DFT results

Calculations on tantalum incorporated on the calcium sublattice in calcium iridium boride (CaIrB) (C2/m) (site fraction 1/12) with DFT-r2SCAN (remark: doubtful: the cells may differ in a second way, such as a distortion that only some of them made, so their differences needn't come from the stated change) yield a mean distance from the doped site to its 17 nearest neighbours of 3.183 Å.